Compound; Symmetry; System; Theory; First-shell Ge bond distance (max.) [Å]; out-of-plane strain ε⊥ for the (001) orientation [%]
Ge5Si4C; Imm2; biaxially strained by -0.5% in the (001) plane; r²SCAN; 2.395; 0.348